r2SCAN+U run on Mn4SiO10 (P4_2/mnm, #136) finished: magnetic moment = 0.00 μB/atom
r²SCAN run on IrGd2O5 (P4/ncc, #130) (remark: the magnetic order is undecided) finished: magnetic moment = 0.00 μB/atom
r2SCAN+rVV10 run on PdSeO3 (palladium(II) selenite) (P2_1/m, #11) finished: magnetic moment = 0.00 μB/atom
r²SCAN run on Sr3Y2P4 (I4/mmm) finished: magnetic moment = 0.05 μB/atom
r²SCAN run on ScNi3F15 (P6_3, #173) finished: magnetic moment = 0.00 μB/atom
r2SCAN+U run on NiZnO3 (R-3, #148) finished: magnetic moment = 0.00 μB/atom
r2SCAN+rVV10 run on TiP2 (titanium diphosphide) (Pnma, #62) finished: magnetic moment = 0.00 μB/atom
r²SCAN run on mackinawite (iron monosulfide) (P4/nmm, #129) finished: magnetic moment = 0.00 μB/atom
r²SCAN run on CaIrSb (Pnma) finished: magnetic moment = 0.00 μB/atom
r²SCAN run on MoSr3Te5 (P-62m, #189) finished: magnetic moment = 0.00 μB/atom
r²SCAN run on Hg2Ag2GeO5 (C2, #5) finished: magnetic moment = 0.00 μB/atom
r²SCAN run on TiZr6LiB16 (P6/mmm, #191) finished: magnetic moment = 0.00 μB/atom
r2SCAN+rVV10 run on Mn2Au2Te (P4/nmm) finished: magnetic moment = 0.74 μB/atom
r2SCAN+rVV10 run on Pd3Te4 (P-3m1, #164) finished: magnetic moment = 0.00 μB/atom
r²SCAN run on WB2O5 (P2_1/c, #14) finished: magnetic moment = 0.00 μB/atom
r²SCAN run on GeTaO4 (C2/c, #15) finished: magnetic moment = 0.00 μB/atom